Computed values

BEEF-vdW gives hexagonal ordered Mg0.875Zn0.125 [P-6m2] (uniaxially strained by -1% along [1-100]) an energy relative to the unstrained structure of 0.427 meV per atom and a uniaxial stress (+ tensile, − compressive) of -0.664 GPa.
BLYP predicts that rhombohedral intermetallic Mg2RhAl3 [R-3m] (pressure: 10 GPa) has an electronic density of states near the Fermi level (within about 0.2 eV) of 0.308 states/eV per atom.
r²SCAN predicts that monoclinic strontium calcium cobalt sulfide (Sr2CaCoS6) [P2_1/c] (with the lattice vectors of Sr2CaIrS6) has an incompressibility of 49 GPa.
LDA+SOC gives tetragonal intermetallic Hf2Rh3 [I4/mmm] an electronic density of states near the Fermi level (within about 0.2 eV) of 0.585 states/eV per atom.
PBEsol+DMFT gives tetragonal tungsten iron boride (W2FeB2) [P4/mbm] (uniaxially strained by +1.5% along [001]) a long-time d-shell moment in the paramagnet (maximum over sites) of 1.341 Bohr magnetons and a largest unscreened (instantaneous) d-shell local moment of 2.053 Bohr magnetons.
r²SCAN predicts that TiAlMo5 [Fmm2] has a largest Mo–ligand distance in the first coordination shell of 2.744 angstrom.
r²SCAN predicts that tetragonal intermetallic TiCr5Ga2 [P-4m2] (uniaxially strained by +3% along [100]) has a c-axis length of 4.545 angstrom, a density of 7.367 g/cm3, a d_min(Ti–first shell) of 2.251 angstrom, a largest Ti–ligand distance in the first coordination shell of 2.294 angstrom and an average transverse strain of -0.622 %.
HSE06+D3(BJ) gives trigonal STaTe3Zr [P3m1] a frequency of the lowest Γ-point optical mode (negative values denote imaginary frequencies) of 34.99 1/cm.
GAM predicts that rhombohedral manganese chromium tin sulfide (Mn2CrSnS6) [R3] (remark: doubtful: it includes the strain energy of another functional's geometry) has a ΔHf of -0.37 eV per atom.
In experiments on unstrained BaGe2 (orthorhombic, Pnma), the band gap is 1.0 eV. HSE06 gives trigonal barium digermanide [P-3m1] (with the lattice vectors of BaSi2) a theoretical band gap of 0.00 eV.
optB88-vdW gives rhombohedral BiSb3Se3 [R-3m] (with the lattice vectors of BiSb3Te3) an electronic density of states near the Fermi level (within about 0.4 eV) of 0.149 states/eV per atom.
r²SCAN+rVV10 gives ScGe2SbTe5 [P3m1] a directional harmonic mean hole mass ⟨1/mh*⟩⁻¹ of 0.117 m₀.
r²SCAN+D3(BJ) gives monoclinic Re3S6Se4W2 [Cm] (pressure: 4 GPa) a volume of 17.6 Å³/atom.
PBEsol predicts that cubic lead tin oxide (Pb6SnO8) [Fm-3m] has a frequency of the lowest Γ-point optical mode (negative values denote imaginary frequencies) of -200.5 1/cm.
r²SCAN predicts that cubic cesium strontium hydride (CsSrH3) [Pm-3m] has a theoretical band gap of 3.27 eV.
LDA gives A15 V3Ir [Pm-3n] (+4.5% shear strain between [110] and [001]) an energy relative to the unstrained structure of 8.898 meV per atom and a shear stress of 4.886 GPa.
PBEsol gives monoclinic AuCuIn2Se2Te2 [C2] a ΔHf of -0.24 eV per atom.
PBEsol gives tetragonal intermetallic MnNiGa2 [P4/mmm] (remark: without LO-TO splitting) an ω_max(Γ) of 263 1/cm.
SevenNet-0 (machine-learned potential) gives monoclinic strontium iron niobate [C2/m] (uniaxially strained by +1.2% along [010]) (remark: not the ground state) an energy relative to the unstrained structure of 1.063 meV per atom and a uniaxial stress (+ tensile, − compressive) of 2.195 GPa.
r²SCAN gives monoclinic hafnium zirconium titanium oxide (Hf2ZrTiO8) [Pm] (uniaxial strain ∥ [001]: +3%, transverse dimensions constant) a me* of 1.55 m₀.
HSE06 predicts that tetragonal yttrium nickel zinc germanide (Y2Ni3ZnGe4) [P-4m2] has a theoretical band gap of 0.00 eV.
r²SCAN+D3(BJ) predicts that C4H8N2S3 [P21] (at 3 GPa) has a volume of 9.6 Å³/atom.
r²SCAN+D3(BJ) predicts that hexagonal ordered InSe0.5S0.5 [P-6m2] (ε_biax = +2% in the (0001) plane) has a volume of 28.8 Å³/atom.
PBEsol predicts that Hf3TiTa4Si4 [Amm2] has an electronic density of states near the Fermi level (within about 0.4 eV) of 0.507 states/eV per atom.
LDA gives FeTeCl7 [P1] (at 2 GPa) a maximum atom-resolved spin moment of 3.578 Bohr magnetons.
MACE-MPA-0 (machine-learned potential) gives trigonal intermetallic Mn2Co3Al [P-3m1] a ΔHf of -0.27 eV per atom.
r²SCAN+rVV10 predicts that trigonal Mo2SSe7W2 [P3m1] has a lattice constant a of 3.290 angstrom, a c-axis length of 26.09 angstrom, a density of 7.769 g/cm3, a nearest-neighbor distance averaged over all atoms of 2.513 angstrom, a d_min(S–first shell) of 2.425 angstrom and a largest S–ligand distance in the first coordination shell of 2.425 angstrom.
rev-vdW-DF2 gives trigonal Al5GaN5Sb [P3m1] an electronic density of states near the Fermi level (within about 0.4 eV) of 0.101 states/eV per atom.
HSE06 gives Co5Al [P4/mmm] an electronic density of states near the Fermi level (within about 0.2 eV) of 0.326 states/eV per atom, a spin polarization near the Fermi level of -36.73 % and a maximum atom-resolved spin moment of 1.990 Bohr magnetons.
PET-MAD-S 1.6 (machine-learned potential) gives Sc3As2Se [P-3m1] an incompressibility of 82 GPa.
r²SCAN-L predicts that rhombohedral CO14 [R-3m] has a me* of 2.23 m₀.
SOGGA gives tetragonal GeLi2RaSe4 [I-42m] (uniaxially strained by -0.8% along [100]) a me* of 0.38 m₀.